compound, system, functional, remark, result
InGaZnO4 with an amorphous structure, "Ga atom (bonded to 4 O; 3.93 Å from the defect) at interstitial H (charge -1; as a hydroxyl; nearest metals Ga at 2.4 Å, Zn at 2.7 Å, In at 2.7 Å, Ga at 2.9 Å and Ga at 3.0 Å)", DFT (r2SCAN), "not checked against measurements; a learned potential made the glass; metals trap two of the electrons, and in HSE06 such forms are almost never as stable as charge +1; includes a lasting rearrangement of the glass; without the cell's charged background, about 0.2 eV higher per unit of positive charge; with the core hole its sign may differ", initial-state contribution to the Ga 1s binding energy shift from the average over Ga atoms in the defect-free film 0.32 eV; initial-state chemical shift of the Ga 1s XPS binding energy from the same atom's defect-free value 0.00 eV
EtOH adsorbed on amorphous SiO2 with 4.1 Si-CH3 per nm², "not dissociated, surface concentration 0.69E14 cm-2", rev-vdW-DF2//r²SCAN+rVV10, "not checked against measurements; one small patch, and a learned potential made the glass", binding energy to the surface (negative if bound) -0.46 eV